DFT results

1. hydroxylated α-cristobalite SiO2(101) (4.9 OH/nm², as single silanols) with 4.9 HF/nm² added, recoil ejection of F from the surface, kick along the outward normal to the F atom, which has no covalent bonds to the surface and lies 1.97 Å below the highest atom, 1.63 nm² cell at 0 K: r²SCAN molecular dynamics (remark: not checked against measurements; it's an ion on the surface but leaves neutral, so this includes moving an electron; may be off, as the trajectory didn't conserve energy well; it passes close to another atom; from the kinematics of one elastic head-on hit from behind, so not a sputtering threshold) kinematic minimum of the He ion energy for producing the threshold recoil 6.11 eV, kinematic minimum of the Ne ion energy for producing the threshold recoil 3.52 eV, kinematic minimum of the Ar ion energy for producing the threshold recoil 4.02 eV, kinematic minimum of the Kr ion energy for producing the threshold recoil 5.83 eV, kinematic minimum of the Xe ion energy for producing the threshold recoil 7.96 eV, minimum incident electron energy to transfer the threshold recoil energy 29.6 keV